Computed values

Hg2P2SSi (I-4m2), (110) surface plane; r2SCAN; ionization energy 5.31 eV
Br7I3Li2O8W4 (P-1), (100) surface plane; r2SCAN+rVV10; ionization energy 6.22 eV
scacchite (manganese dichloride) (R-3m), (0001) surface plane; r2SCAN+U+rVV10; ionization energy 7.33 eV
Al4BeMgMn2Mo3O16 (P3m1), (11-20) surface plane; r2SCAN; ionization energy 4.87 eV
Hg3Mo8Se16 (P-3m1), (0001) surface plane; r2SCAN+rVV10; ionization energy 5.37 eV
AlCoCu2O4 (P-3m1), (10-10) surface plane, no spin; r2SCAN; ionization energy 4.90 eV
O6TeTi2 (C2), (10-1) surface plane; r2SCAN+rVV10; ionization energy 6.45 eV
AgIn3Sb2Te2 (P-4m2), (001) surface plane; r2SCAN; ionization energy 5.39 eV